PBE+D3(BJ) run on ZrSSe (space group R3m) finished: cell volume per atom = 23 Å³ per atom